Computed values

SCAN gives PbSi4CGe4 (space group Cm, No. 8) (remark: doubtful: it includes the strain energy of another functional's geometry) a ΔHf of 0.3 eV per atom. DFT-PBE predicts that cubic perovskite AlYO3 has a ΔHf of -3.1 eV per atom. In the lab, AlYO3 (perovskite, Pnma) shows a formation enthalpy of -1813.4 kJ/mol (298 K).